Simulation summary

Crystal; Case; Functional; Remark; q_Bader(reacting O) at the TS [e]; q_Bader(reacting H) at the TS [e]; q_Bader(reacting In) at the TS [e]; q_Bader(reacting Cl) at the TS [e]
α-cristobalite SiO2(101) with 4.9 single silanols per nm²; reaction O-H* + InCl3 → O-InCl2* + HCl (first ligand exchange), 1.63 nm² cell; r²SCAN+rVV10; charges from the smooth valence density; -1.45; 0.45; 1.79; -0.50